First-principles data

compound	space group	system	method	V/N [A^3/atom]
Nb5MoSn2	P-4m2	-2% biaxial strain in the (001) plane	DFT (PBEsol)	17.3
neptunium nickel germanide (NpNi2Ge2)	#139	-	PET-OMat-S (machine-learned potential)	16.2